Simulation summary

Crystal & Space group & Theory & Result \\
\hline
Cs₂Rb₂AuBr₂Cl & P2/m, No. 10 & HSE & calculated density 3.792 g/cm^3; nearest-neighbor distance averaged over all atoms 3.529 Å; unit-cell edge length a 8.719 Å; lattice parameter b 5.044 Å; length of lattice vector c 8.742 Å; β (conventional cell) 109.2 ° \\
Sc₂CS & R-3m, No. 166 & r²SCAN & calculated density 3.627 g/cm^3; nearest-neighbor distance averaged over all atoms 2.419 Å; unit-cell edge length a 3.459 Å; length of lattice vector c 17.76 Å; average distance from the Sc site to its 6 nearest neighbors 2.494 Å \\
Nb₅Mn₄Co & P4/mmm, No. 123 & GGA-PBEsol & calculated density 8.890 g/cm^3; nearest-neighbor distance averaged over all atoms 2.618 Å; unit-cell edge length a 3.027 Å; length of lattice vector c 15.15 Å; average distance from the Nb site to its 8 nearest neighbors 2.622 Å \\
PbAuBiSe₃ & P2₁/m, No. 11 & GGA-PBEsol & calculated density 8.818 g/cm^3; nearest-neighbor distance averaged over all atoms 2.799 Å; β (conventional cell) 102.7 °; average distance from the Pb site to its 10 nearest neighbors 3.387 Å \\